Calculated properties

Crystal; Case; Theory; Remark; Result
HfCp(NMe2)3 adsorbed on bare hexagonal La2O3(0001); coverage 0.83 per nm², intact; r²SCAN+rVV10; not checked against measurements; E_ad (negative values indicate attraction to the surface) -2.21 eV
amorphous SiO2 with 4.1 F atoms/nm²; N atom (bonded to H and 2 C, and to Si of the surface) of intact adsorbed HNMe2, coverage 0.69 per nm²; HSE06 ΔSCF on r²SCAN+rVV10 geometries; "not checked against measurements; one small patch, and a learned potential made the glass; the surface is metastable, as it has a lower form"; ΔBE(N 1s) relative to N bonded to H and 2 C in gas-phase HNMe2 2.15 eV
reaction H2O2 + Si(OH)(NHSiH3)3 → SiH3(NH2) + Si(OH)(OOH)(NHSiH3)2 in aqueous solution; undissociated molecules at 1 mol/L in pure water, no explicit solvent; DLPNO-CCSD(T)/CBS//B3LYP-D4 plus ωB97M-V/SMD solvation; checked against only a few measurements; G(products) − G(reactants) at 25 °C -17.7 kJ/mol
amorphous ternary oxide containing indium and zinc in a mole ratio of 2 to 1; "In atom (bonded to 6 O; 2.83 Å from the defect) at an O vacancy holding two H (charge +2; as one H on metal and a hydroxyl; the missing O was bonded to 4 In; nearest metals In at 2.1 Å, In at 2.3 Å, In at 2.3 Å, In at 2.7 Å and Zn at 3.7 Å)"; r2SCAN; "such values missed their lab check, which had only other elements; a learned potential made the glass"; "¹¹⁵In NMR quadrupolar coupling parameter C_Q -210 MHz; quadrupole asymmetry parameter η 0.17"